First-principles data

1. O interstitial near SiO<sub>2</sub> on both polar faces of Al<sub>0.25</sub>Ga<sub>0.75</sub>N, 5.7 Å into the amorphous SiO2 from interface 2, the N face, (000-1), of Al0.25Ga0.75N against SiO2, bonded to 1 O + 1 Si at charge +1, bonded to 1 Ga + 1 Si at charge -2: r2SCAN (remark: one site in one model; shallow levels aren't counted; includes a wider rearrangement of the stack; the defect moves or rebonds away from this site; its depth differs with its charge) energetically favoured charge state with E<sub>F</sub> at the top of the Al<sub>0.25</sub>Ga<sub>0.75</sub>N valence band 0.00 e, most stable defect charge when the Fermi energy is at the bottom of the Al<sub>0.25</sub>Ga<sub>0.75</sub>N conduction band -2 e
2. Cl-decorated V_N near the interface between Al<sub>2</sub>O<sub>3</sub> and Al<sub>0.25</sub>Ga<sub>0.75</sub>N(0001), distance from interface 1 1.5 Å, within Al<sub>0.25</sub>Ga<sub>0.75</sub>N, (0001) Ga-face in contact with Al<sub>2</sub>O<sub>3</sub>: TASK (remark: one site in one model; shallow levels aren't counted) energetically favoured charge state with E<sub>F</sub> at the top of the Al<sub>0.25</sub>Ga<sub>0.75</sub>N valence band 2 e, most stable defect charge when the Fermi energy is at the bottom of the Al<sub>0.25</sub>Ga<sub>0.75</sub>N conduction band 0.00 e
3. O on N's site with added H near the interface of Si3N4 on the polar faces of Al0.25Ga0.75N, in the Al<sub>0.25</sub>Ga<sub>0.75</sub>N layer, 4.1 Å from its metal-polar (0001) boundary with Si<sub>3</sub>N<sub>4</sub> (interface 1): r2SCAN (remark: one site in one model; shallow levels aren't counted; the passivant doesn't stay bonded at the defect; its depth differs with its charge) energetically favoured charge state with E<sub>F</sub> at the top of the Al<sub>0.25</sub>Ga<sub>0.75</sub>N valence band 2 e, most stable defect charge when the Fermi energy is at the bottom of the Al<sub>0.25</sub>Ga<sub>0.75</sub>N conduction band 0.00 e